Computed values

crystal, system, method, remark, "overall free-energy barrier ΔG‡ (25 °C, largest climb from the reactants or any earlier minimum) [kJ/mol]", per-bond log10 TST rate (rate in s⁻¹) for 1 M etchant at T = 25 °C
HF2⁻-induced Si–Si cleavage of Si(OH)F2-SiH3 in water (cluster model for Si), "microsolvated by 3 extra waters, 1 mol/L etchant, associative route", LC-ωPBE-D3(BJ)/SMD//B3LYP-D4, this method missed its lab check, 77.2, -0.7